crystal; case; theory; remark; log10 of the rate per molecule in s⁻¹ under 100 Pa of the co-reactant (200 °C); log10 of the rate per molecule in s⁻¹ under 100 Pa of the co-reactant (300 °C); log10 of the rate per molecule in s⁻¹ under 100 Pa of the co-reactant (400 °C)
gas-phase reaction WO2F2 + H2 → WO2HF + HF; -; transition-state theory on PBE0-D3(BJ); not checked against measurements; -10.4; -7.9; -6.2
the gas-phase reaction Ir(iPr-amd)(chd) + H2 → IrH(chd) + HiPr-amd; chd: 1,3-cyclohexadiene, iPr-amd: N,N'-diisopropylacetamidinato; transition-state theory on ωB97M-V//PBE0-D3(BJ); "not checked against measurements; the saddle lies below the separated products; oxidative addition wasn't searched"; -5.9; -3.0; -1.0